DFT results

C4H16Br6N2Sn (Pnnm) by r²SCAN with spin–orbit coupling -> valence spin splitting 0.00 meV, valence spin splitting coefficient α 0.00 eV Å, conduction spin splitting 0.00 meV, conduction spin splitting coefficient α 0.00 eV Å
C$_{12}$H$_{22}$BN (P2$_{1}$, no. 4) by r²SCAN with spin–orbit coupling -> valence spin splitting 0.00 meV, conduction spin splitting 0.00 meV
SnO (tin monoxide) (I4/m, no. 87) by r²SCAN with spin–orbit coupling -> valence spin splitting 0.00 meV, valence spin splitting coefficient α 0.00 eV Å, conduction spin splitting 0.00 meV, conduction spin splitting coefficient α 0.00 eV Å
AgCuAl$_{2}$Te$_{4}$ (I-42m, no. 121) by r²SCAN with spin–orbit coupling -> valence spin splitting 0.00 meV, valence spin splitting coefficient α 0.09 eV Å, conduction spin splitting 0.00 meV, conduction spin splitting coefficient α 0.19 eV Å